With PBEsol+D3, we obtain for BaSnF6 (Fm-3m) (+0.8% biaxial strain in the (001) plane) a volume of 23.9 Å3/atom.

With HSE, we obtain for rubidium gold copper selenide (Rb₂AuCuSe₂) (#12) (+1% uniaxial strain along [100]) a calculated minimum direct band gap of 2.380 eV.

With GGA-PBEsol, we obtain for the Ru-Pt compound Ru₂Pt (#187) a ΔEf of 0.04 eV/atom.

With GGA-PBEsol, we obtain for barium niobium rhodium arsenide (BaNbRhAs₂) (#119) (remark: doubtful) a ρ(300 K) of 126.2 uOhm cm.